Computed values

PBEsol gives interstitial C at the coincidence interface of Pnma NiSi(010) with Ta-terminated WC-type TaN(0001) (one solute atom per 1.42 nm², matched at 5:19 surface cells, rotated by 7.4°, TaN strained by 3.5% and -3%) (remark: not checked against measurements; an idealized interface, with no sites tried inside the TaN) a minimum segregation energy over all sites, referenced to an interstitial site in bulk NiSi (negative = attractive) of -2.44 eV.

r2SCAN gives interstitial N at the (011) twin boundary in NiSi with the MnP structure (preferred interstitial site, areal solute density 1/0.66 nm⁻²) (remark: not checked against measurements) a segregation energy relative to an interstitial site in bulk NiSi (negative = favourable) of -0.25 eV.